Calculated properties

Ga₂PoSe₄ (#87) by r2SCAN+rVV10 => heat of formation -0.55 eV/atom
CuF₄Zn (#15) by r2SCAN+U => heat of formation -2.21 eV/atom
B₂N₃Th₃ (#65) by r2SCAN => heat of formation -1.42 eV/atom
NaCl-type potassium iodide by r2SCAN+rVV10 => heat of formation -1.69 eV/atom [experiment: formation enthalpy = -327.6 kJ/mol, or -1.698 eV/atom (NaCl type, 298 K)]
Ti4NiPd (P4/mmm) by r2SCAN => heat of formation -0.36 eV/atom
DyIrSi (Pnma) by r2SCAN => heat of formation -1.16 eV/atom
ordered FrIn₀.₅Ga₀.₅Cl₃ (#225) by r2SCAN+rVV10 => heat of formation -1.74 eV/atom
Cl₃Cs₃I₄Sn₂ (#44) by r2SCAN+rVV10 => heat of formation -1.43 eV/atom